(010) Ti₅V₃C₂N₂ surface (space group Cm), d_slab = 10.2 Å
functional: PET-OMat-S (machine-learned potential)
γ_surf: 2.20 J/m2

Hf4ZrS4Se6 (space group Cm), sheet, 2 layers
functional: mTASK
electron affinity: 4.59 eV

EuZn₂Sb₂ (space group P-3m1), gallium replacing zinc, ε_biaxial = -2%, strain plane (0001) in the ordered-cell basis, doping level 1/12
functional: HISS
density of states within about 0.4 eV of the Fermi energy: 0.124 states/eV per atom
degree of spin polarisation around EF: 23.73 %
total spin moment ms of the cell: 42.35 Bohr magnetons
largest on-site spin moment: 6.944 Bohr magnetons

Al2BAs3 (space group I-4m2), (100) surface, 5.6 Å film
functional: SCAN+rVV10
remark: doubtful: it includes the strain energy of another functional's geometry
γ_surf: 1.02 J/m2

TiNb₅W₂Co₄ (space group I4/mmm)
functional: r2SCAN+rVV10
density of states within about 0.4 eV of the Fermi energy: 0.684 states/eV per atom
degree of spin polarisation around EF: 41.90 %
largest on-site spin moment: 1.613 Bohr magnetons

LiFeHf₂O₆ (space group R3)
functional: hybrid DFT (HSE06)
magnetic moment per atom: 0.50 μB/atom

MgZnGaAl₂ (space group I4mm), indium replacing magnesium, 1 out of 5
functional: DFT-PBEsol
substitution energy E_sub: 0.49 eV

PuB12 (space group Fm-3m), (001) surface, 11.1 Å film
functional: PBEsol+SOC
density of states within about 0.2 eV of the Fermi energy: 0.362 states/eV per atom
largest on-site spin moment: 4.059 Bohr magnetons
maximum magnitude of the site-projected orbital moment: 1.485 Bohr magnetons

CaZr₂TeO₈ (space group Cmmm), barium replacing calcium, 1 out of 4
functional: r2SCAN+SOC
substitution energy E_sub: 2.44 eV

Mg₃Sc₁₂Zr (space group P4/mmm), lanthanum replacing scandium (site 2 of 5), 1 out of 24
functional: N12
remark: doubtful: it includes the strain energy of another functional's geometry
substitution energy E_sub: 0.41 eV

ordered In₀.₆Al₀.₄P₀.₄As₀.₆ (space group Cm)
functional: DFT (r2SCAN)
volume per atom: 25.0 Å³/atom

ZrTi₄Mn (space group C2/m)
functional: hybrid DFT (HSE06)
calculated energy band gap: 0.00 eV